Compound, Case, Functional, Remark, Result
rock-salt MgO with 2 Sc for Mg and 2 Li for Mg in 16 formula units, "lowest arrangement found, stress-free, space group C2/m, pseudocubic axes a ≤ b ≤ c, single domain at 0 K and fixed strain", LDA, "not checked against measurements; r2SCAN+rVV10 misses the rise in permittivity seen in real (Be,Mg)O films", dielectric constant along c between fields of ±1 MV/cm 12.1; field-induced polarization at 1 MV/cm along the c axis 0.98 μC cm⁻²; energy-storage density W at E = 1 MV/cm (E ∥ c) 0.49 J/cm³
pristine (111) facet of Ni, "ordered monolayer of the carboxylic acid C3H6O2 (R-COOH → RCOO* + ½ H2, R = ethyl), grafting density 4.81 molecules/nm², 1 per simulation cell", rev-vdW-DF2, this kind of calculation missed its lab check, "film thickness from the topmost atom of the uncoated substrate to the topmost atom of the monolayer, ignoring hydrogen 4.5 angstrom"